Within CCSD(T)//ωB97X-D3(BJ), the gas-phase dissociative electron attachment e⁻ + BMe2(NMe2) → BMe2 + NMe2⁻ (remark: not checked against measurements) is found to have a 0 K thermochemical limit for the reaction of 4.82 eV.
the gas-phase dissociative ionization e⁻ + iPr → C3H6 + H⁺ + 2 e⁻ (parent molecule: isopropyl radical) was studied in r2SCAN-D4//ωB97X-D3(BJ) (remark: not checked against measurements), where its 0 K thermochemical limit for the reaction equals 15.37 eV.
Within PBE0-D3(BJ)//ωB97X-D3(BJ), the CoF + F⁺ + 2e⁻ channel in the electron ionization of gas-phase CoF2 (remark: not checked against measurements; a ground state's spin is unsure) is found to have a 0 K thermochemical limit for the reaction of 22.72 eV.
Within B2GP-PLYP-D3(BJ)//ωB97X-D3(BJ), the SF2Cl + F⁺ + 2e⁻ channel in the electron ionization of gas-phase SF3Cl (remark: not checked against measurements) is found to have a 0 K thermochemical limit for the reaction of 20.99 eV.